{"compound": "non-crystalline SiO2 with 4.1 surface OH groups per square nanometer", "system": "reaction O-H* + TaCl5 → O-TaCl4* + HCl at a full inhibitor layer of (dimethylamino)trimethylsilane (bound by SiMe3(NMe2) + H* → SiC3H9* + C2H7N; 2.8 per nm²), 1.45 nm² periodic slab, gas held at 10 Pa", "method": "transition-state theory on ωB97M-V//r2SCAN+rVV10", "remark": "not checked against measurements; one patch of a glass that a learned potential made; the slab has a lower form; with estimated vibrations", "log10 of the net rate per site in s⁻¹, ignoring competing reactions (250 °C)": -11.5, "log10 of the net rate per site in s⁻¹, ignoring competing reactions (400 °C)": -8.7, "log10 of the net rate per site in s⁻¹, ignoring competing reactions (550 °C)": -6.8}